crystal & case & functional & remark & result \\
\hline
clean Ru(0001) & I atom (bonded to 3 Ru of the surface; one of 4 alike) of reacted SiI4 (split into Si (on Ru) and 4 × I (on Ru)), surface coverage 0.99 nm⁻² & RPBE ΔSCF on r²SCAN+rVV10 geometries & not checked against measurements; other products may be lower & chemical shift of the iodine 3d5/2 binding energy relative to iodine bonded to silicon in SiI₄ vapour, corrected by adding the work function of the adsorbate-free surface -1.62 eV \\
(111) surface of iridium with 25% of its fcc hollows occupied by oxygen in a 2×2 superstructure & I atom (bonded to Hf, and to 3 Ir of the surface) of intact adsorbed HfI4, surface coverage 0.98 nm⁻² & RPBE ΔSCF on r²SCAN+rVV10 geometries & not checked against measurements; partly dissociated, with a bond stretched by over 18%; at best metastable, as a reacted form is lower; a bond of the surface opens & chemical shift of the iodine 3d5/2 binding energy relative to iodine bonded to hafnium in HfI₄ vapour, corrected by adding the work function of the adsorbate-free surface -1.00 eV \\
clean RuAl(110) surface & I atom (bonded to Si, and to 2 Ru and Al of the surface; one of 2 alike) of intact adsorbed SiI4, surface coverage 1.00 nm⁻² & PBEsol ΔSCF on r²SCAN+rVV10 geometries & not checked against measurements; at best metastable, as a reacted form is lower & chemical shift of the iodine 3d5/2 binding energy relative to iodine bonded to silicon in SiI₄ vapour, corrected by adding the work function of the adsorbate-free surface -1.81 eV \\
clean Cu(111) & I atom (bonded to 3 Cu of the surface) of reacted HI (split into I (on Cu) and H (on Cu)), surface coverage 1.14 nm⁻² & RPBE ΔSCF on r²SCAN+rVV10 geometries & not checked against measurements; other products may be lower & chemical shift of the iodine 3d5/2 binding energy relative to iodine bonded to hydrogen in HI vapour, corrected by adding the work function of the adsorbate-free surface -3.46 eV \\